Computed values

Task: estimate the HSE06 result for AlYBa$_2$O$_5$ in P2$_1$/c, No. 14.
Answer: calculated smallest valence-to-conduction band separation at the same k-point 5.37 eV

Q: What does r²SCAN give for Ga$_2$Fe$_{15}$Y$_2$ in R$\bar{3}$m, No. 166?
A: The E$_{form}$ is -0.02 eV/atom.

Q: What does r²SCAN give for Ti$_2$SrO$_5$ in Pmmn, No. 59?
A: The rigidity modulus is 46 GPa and the E-modulus is 111 GPa.

Q: What does r²SCAN give for the NiMg(110) surface in P4/mmm, No. 123 (no spin)?
A: The work function Φ is 3.91 eV.

Q: What does PBEsol give for Al$_2$ScC$_2$ in P$\bar{3}$m1, No. 164?
A: The magnetic moment is 0.00 Bohr magnetons per atom.

Q: What does Boltzmann equation in the hybrid HSE06 give for CuTlO in I$\bar{4}$m2, No. 119 (temperature: 300)?
A: The mean phonon Γ/ω (HSE06, 300 K) is 20.6 %.

Task: estimate the r2SCAN+U result for SnNiSi$_2$O$_7$ in C2, No. 5.
Answer: calculated E$_g$ 3.86 eV

Task: estimate the r2SCAN, with independent particles result for Sn$_2$GaTa$_5$ in I4/mcm, No. 140.
Answer: film extinction coefficient at 193 nm 1.91, n$_{film}$(193 nm) 2.36 and thickness giving an optical density (OD) of 3 at a wavelength of 193 nm 54 nm

Q: What does r2SCAN+rVV10 give for the Sn$_9$Cd$_7$Ba$_6$K$_2$Ge$_{30}$(02$\bar{2}$1) surface in R3, No. 146 (remark: perhaps lowered by a distortion)?
A: The surface energy σ is 0.78 J/m2.

Q: What does r²SCAN give for the Ti$_2$K$_2$Cs$_4$O$_7$(101) surface in P2$_1$/c, No. 14?
A: The surface energy σ is 0.20 J/m2.

Q: What does r2SCAN+rVV10 give for the BiLa$_2$NaSe$_2$(01$\bar{1}$3) surface in P$\bar{3}$m1, No. 164?
A: The surface energy σ is 0.61 J/m2.

Q: What does r2SCAN+rVV10, from the Fermi surface give for CuAu-type InMg?
A: The ⟨ω$_p$⟩ is 9.51 eV.